| crystal | case | theory | remark | result |
|---|---|---|---|---|
| α-cristobalite SiO2(101) with 2.4 OSiMe3 and 2.4 OH per nm² | O atom (in O3; bonded to O, and to C of the surface; accepting an H bond from O) of reacted O3 (turned into CH3O3 (with CH3 from the slab, on Si)), coverage 0.61 per nm² | r2SCAN ΔSCF on r2SCAN+rVV10 geometries | its lab check passed, but had no case like this; one of several forms of this termination; other products may be lower | O 1s CLS in the initial-state approximation, relative to the substrate peak 2.04 eV |
| a-Al$_{2}$O$_{3}$ (7.2 OH/nm²) | O atom (bonded to C, and to Al of the surface) of intact adsorbed acetone, adsorbed at a surface density of 0.90 × 10¹⁴ per cm² | r2SCAN ΔSCF on r2SCAN+rVV10 geometries | not checked against measurements; one small patch, and a learned potential made the glass; the surface is metastable, as it has a lower form | initial-state part of the O 1s shift (relative to O bonded to C in gaseous acetone) 2.03 eV |